Task: estimate the r²SCAN+rVV10 result for AlSnSbTe4 (R3m, rhombohedral).
Answer: cell volume per atom 30.4 Å^3/atom

Task: estimate the MACE-MPA-0 (machine-learned potential) result for ordered Ti0.75Hf0.25Al2 (P3m1, trigonal).
Answer: cell volume per atom 16.4 Å^3/atom

Q: What does r²SCAN+D3(BJ)-ATM give for Cs2Au2ZnHgTe4 (C222)?
A: The cell volume per atom is 35.7 Å^3/atom.

Task: estimate the DFT (PBEsol) result for Mg2PbSiPAs3 (P1, triclinic).
Answer: cell volume per atom 25.3 Å^3/atom

Task: estimate the DFT (LDA) result for GaAl2P3 (P3m1, trigonal) (P = 4 GPa).
Answer: cell volume per atom 19.3 Å^3/atom

Task: estimate the DFT (PBEsol) result for In2GaAlAs3P (Cm, monoclinic) ((001) biaxial strain, ε = +2%).
Answer: cell volume per atom 25.2 Å^3/atom

Task: estimate the MACE-MPA-0 (machine-learned potential) result for SnGeO4 (Pmmm) (+1.5% uniaxial strain along [100]).
Answer: cell volume per atom 11.3 Å^3/atom

Q: What does r²SCAN+rVV10 give for V2CO (P4/mmm) (remark: not the ground state; doubtful)?
A: The cell volume per atom is 9.4 Å^3/atom.